rhombohedral Zr₃C₂ [R3̄m, no. 166] | AM05 | DOS within ~0.4 eV of EF: 0.541 states/eV per atom
tetragonal Rb₂Cu₂TiS₄ [P4₂/mcm, no. 132], Hg_Cu, substitution level 1/8 | DFT (r2SCAN) | cell parameter a: 5.660 angstrom | c-axis length: 13.37 angstrom | mean distance between the dopant and its 4 nearest neighbours: 2.711 angstrom | relative change in volume per atom: 3.055 %
monoclinic V₂MnPd₈ [C2/m, no. 12], (001) facet, thickness t = 11.7 Å | DFT (PBEsol) (remark: doubtful) | DOS within ~0.2 eV of EF: 0.957 states/eV per atom | degree of spin polarisation around EF: -34.42 % | maximum spin magnetic moment on a single atom: 3.826 μ_B
rhombohedral Co₃Cu₅ [R3̄m, no. 166] | DFT-LDA | DOS within ~0.4 eV of EF: 0.904 states/eV per atom | degree of spin polarisation around EF: -53.80 % | maximum spin magnetic moment on a single atom: 1.396 μ_B